DFT results

## BaSrIn2 (Pmm2)
DFT-r2SCAN results
interband ε2 (3 eV): 8.7
interband ε2 (5 eV): 3.3

## nickel iridium germanide NiIr₃Ge₄ (Pm, No. 6)
DFT-r2SCAN results
interband ε2 (0.5 eV): 26
interband ε2 (0.75 eV): 16
interband ε2 (1 eV): 17
interband ε2 (1.25 eV): 19
interband ε2 (1.5 eV): 21
interband ε2 (2 eV): 15

## La-Pd-Zn compound La₃Pd₃Zn₈ (Immm, No. 71)
DFT-r2SCAN results
interband ε2 (0.5 eV): 103
interband ε2 (0.75 eV): 70
interband ε2 (1 eV): 43
interband ε2 (1.25 eV): 32
interband ε2 (1.5 eV): 21
interband ε2 (2 eV): 17

## Mg-Pd-Ag compound MgPd₃Ag (C2/c, No. 15)
DFT-r2SCAN results
interband ε2 (0.5 eV): 42
interband ε2 (0.75 eV): 27
interband ε2 (1 eV): 24
interband ε2 (1.25 eV): 24
interband ε2 (1.5 eV): 21
interband ε2 (2 eV): 17

## ZrCo2Si2 (I4/mmm)
DFT-r2SCAN results
interband ε2 (0.5 eV): 40
interband ε2 (0.75 eV): 34
interband ε2 (1 eV): 26
interband ε2 (1.25 eV): 21
interband ε2 (1.5 eV): 17
interband ε2 (2 eV): 16

## lanthanum yttrium zinc silicide LaY₂Zn₄Si₄ (Immm, No. 71)
DFT-r2SCAN results
interband ε2 (0.5 eV): 18
interband ε2 (0.75 eV): 18
interband ε2 (1 eV): 24
interband ε2 (1.25 eV): 30
interband ε2 (1.5 eV): 28
interband ε2 (2 eV): 18

## ScZrSeS (R3m)
DFT-r2SCAN results
interband ε2 (0.5 eV): 43
interband ε2 (0.75 eV): 29
interband ε2 (1 eV): 24
interband ε2 (1.25 eV): 23
interband ε2 (1.5 eV): 20
interband ε2 (2 eV): 17

## Ca-Ru-Ga compound CaRuGa₂ (Pnma, No. 62)
DFT-r2SCAN results
interband ε2 (0.5 eV): 53
interband ε2 (0.75 eV): 33
interband ε2 (1 eV): 28
interband ε2 (1.25 eV): 22
interband ε2 (1.5 eV): 14
interband ε2 (2 eV): 15

## Y-Pd compound Y₂Pd (I4/mmm, No. 139)
DFT-r2SCAN results
interband ε2 (3 eV): 7.5
interband ε2 (5 eV): 7.5

## delafossite CoPdO2 (R-3m)
r2SCAN+U results
interband ε2 (0.5 eV): 0.00
interband ε2 (0.75 eV): 0.91
interband ε2 (1 eV): 5.0
interband ε2 (1.25 eV): 3.9
interband ε2 (1.5 eV): 7.0
interband ε2 (2 eV): 5.0

## Sc₈Ge₃SeS₄ (R3̄m, No. 166)
DFT-r2SCAN results
interband ε2 (0.5 eV): 9.3
interband ε2 (0.75 eV): 9.7
interband ε2 (1 eV): 9.3
interband ε2 (1.25 eV): 9.8
interband ε2 (1.5 eV): 11
interband ε2 (2 eV): 13

## La2CoNiC (P4/mmm)
DFT-r2SCAN results
interband ε2 (3 eV): 9.9
interband ε2 (5 eV): 6.2

## lanthanum cobalt telluride La₂Co₂Te (P6₃/mmc, No. 194)
DFT-r2SCAN results
interband ε2 (0.5 eV): 12
interband ε2 (0.75 eV): 7.3
interband ε2 (1 eV): 9.3
interband ε2 (1.25 eV): 13
interband ε2 (1.5 eV): 16
interband ε2 (2 eV): 15

## mercury cadmium hydride Hg₃CdH₄ (Immm, No. 71)
r2SCAN+rVV10 results
interband ε2 (0.5 eV): 7.6
interband ε2 (0.75 eV): 25
interband ε2 (1 eV): 12
interband ε2 (1.25 eV): 7.4
interband ε2 (1.5 eV): 5.8
interband ε2 (2 eV): 5.7

## zirconium arsenide Zr₃As₂ (Pnma, No. 62)
DFT-r2SCAN results
interband ε2 (3 eV): 13
interband ε2 (5 eV): 10

## Ba2Pd4In3Sb (P-4m2)
DFT-r2SCAN results
interband ε2 (3 eV): 6.0
interband ε2 (5 eV): 4.9